Simulation summary

## AgCu₃Au₄Sn₄(010) surface (space group #12), 6.5-Å-thick slab
r2SCAN+D3(BJ)-ATM results
remark: doubtful: the k-mesh, or the interpolation on it, may be too coarse
average DOS within approximately ±0.2 eV of the Fermi level: 0.278 states/eV per atom

## gold(311) surface (space group #229), 3.4-Å-thick slab
r2SCAN+SOC results
average DOS within approximately ±0.2 eV of the Fermi level: 0.388 states/eV per atom

## IrCo(101̄0) surface (space group #164), 6.9-Å-thick slab
HISS results
average DOS within approximately ±0.2 eV of the Fermi level: 0.394 states/eV per atom
spin polarization around the Fermi energy: 4.74 %
largest on-site spin moment: 2.306 μ_B

## RhPdZnAl(110) surface (space group #99), 8.5-Å-thick slab
PBEsol results
average DOS within approximately ±0.2 eV of the Fermi level: 0.350 states/eV per atom

## AlB2-type vanadium diboride(101̄1) surface, 11.7-Å-thick slab
r2SCAN+D3(BJ)-ATM results
average DOS within approximately ±0.2 eV of the Fermi level: 0.339 states/eV per atom

## Y₃CuZn₂ (space group #123)
BEEF-vdW results
average DOS within approximately ±0.2 eV of the Fermi level: 1.020 states/eV per atom

## Ti5Si (space group Cmmm), (100) surface, 9.8 Å film
PBEsol results
average DOS within approximately ±0.2 eV of the Fermi level: 1.418 states/eV per atom

## NbW₃(110) surface (space group #225), 6.7-Å-thick slab
PBEsol results
average DOS within approximately ±0.2 eV of the Fermi level: 1.044 states/eV per atom

## MgRhNiIn (space group F-43m)
r²SCAN results
average DOS within approximately ±0.2 eV of the Fermi level: 0.538 states/eV per atom
mean Fermi velocity ⟨vF⟩: 4.572 10⁵ m/s

## Ru2Rh3Pt4 (space group C2/m), (001) surface, 11.6 Å film
mBEEF results
average DOS within approximately ±0.2 eV of the Fermi level: 1.190 states/eV per atom

## Ti₂ZnGe₃, slab cut parallel to the (110) plane, ~8 Å thick, indexed on the ordered crystal's axes
vdW-DF-cx results
average DOS within approximately ±0.2 eV of the Fermi level: 0.619 states/eV per atom

## Ni₃AgSn₂Sb(010) surface (space group #8), 6.2-Å-thick slab
r²SCAN results
average DOS within approximately ±0.2 eV of the Fermi level: 0.509 states/eV per atom

## ordered InP₀.₂₅As₀.₇₅(101̄0) surface (space group #166), 5.7-Å-thick slab
HSE06 results
average DOS within approximately ±0.2 eV of the Fermi level: 0.238 states/eV per atom

## YCoAl₂(001) surface (space group #63), 10.5-Å-thick slab
SOGGA results
average DOS within approximately ±0.2 eV of the Fermi level: 0.643 states/eV per atom

## Mg3La (space group P63/mmc), (0001) surface, 5.2 Å film
r²SCAN results
average DOS within approximately ±0.2 eV of the Fermi level: 1.042 states/eV per atom

## MnPt₂Cu₆(100) surface (space group #12), 21.0-Å-thick slab
LDA results
remark: not the ground state
average DOS within approximately ±0.2 eV of the Fermi level: 0.415 states/eV per atom
spin polarization around the Fermi energy: -6.35 %
largest on-site spin moment: 3.478 μ_B